DFT results

* NiSi in Pnma, Br trapped at a vacancy of Ni, Br next to 5 Ni and 3 Si, one Si atom moved from its own site to a site of Ni: DFT-r2SCAN energy quantum of the softest of the three localised bromine vibrations with the host held fixed 18 meV, Br LVM energy (middle of 3 modes, fixed host) 21 meV, vibrational quantum hν of Br in a rigid host (stiffest of three modes) 24 meV